Computed values

With r2SCAN molecular dynamics, we obtain for the recoil ejection of AlCl2 from the surface of initially bare Al(111), then modified (added Cl: 10.9 per nm²) (kick along the outward normal to the group AlCl2 as a whole, which has 2 Al-Cl bonds to the surface and whose Al lies 1.96 Å below the highest atom, 0.83 nm² cell at 0 K, one trajectory after a recoil of 3.154 eV, the departing fragment being the kicked atoms with any ligands that hung on them, less any that have broken away) a kinetic energy of the leaving fragment in the normal direction, t = 22.43 fs of 2.47 eV, a kinetic energy of the leaving fragment in the normal direction, t = 47.59 fs of 1.29 eV, a kinetic energy of the leaving fragment in the normal direction, t = 89.82 fs of 0.45 eV, a kinetic energy of the leaving fragment in the normal direction, t = 179.43 fs of 0.07 eV, a kinetic energy of the leaving fragment in the normal direction, t = 315.78 fs of 0.09 eV and a kinetic energy of the leaving fragment in the normal direction, t = 494.98 fs of 0.05 eV.
Calculations on the recoil ejection of HfF from the surface of F-modified a-HfO₂ (O → 2 F, 7.5 per nm²), initially bare (single trajectory, 8.571 eV kick to the whole HfF group along the outward normal (6 Hf-F surface bonds, Hf 1.82 Å below the topmost atom), 1.19 nm² cell at 0 K, fragment taken as the kicked atoms with the ligands they carried, less any lost on the way) with r2SCAN molecular dynamics (remark: may be off, as the trajectory didn't conserve energy well; a learned potential made the glass) yield a kinetic energy of the leaving fragment in the normal direction, t = 20.04 fs of 7.02 eV, a kinetic energy of the leaving fragment in the normal direction, t = 41.04 fs of 4.17 eV, a kinetic energy of the leaving fragment in the normal direction, t = 69.59 fs of 1.67 eV, a kinetic energy of the leaving fragment in the normal direction, t = 119.34 fs of 0.85 eV, a kinetic energy of the leaving fragment in the normal direction, t = 179.34 fs of 0.73 eV and a kinetic energy of the leaving fragment in the normal direction, t = 248.34 fs of 0.35 eV.